Simulation summary

Within r2SCAN+U, Ni3O4 [Cmmm] is found to have a shear modulus μ of 89 GPa and a Young's modulus E of 226 GPa. Within r2SCAN+U, NaBa8Cu3As7O32S [#6] is found to have a shear modulus μ of 20 GPa and a Young's modulus E of 52 GPa. LaSbS3 [#14] was studied in r2SCAN+rVV10, where its shear modulus μ equals 17 GPa and its Young's modulus E equals 43 GPa. Mo2Ge3Si [#99] was studied in r2SCAN, where its shear modulus μ equals 161 GPa and its Young's modulus E equals 375 GPa.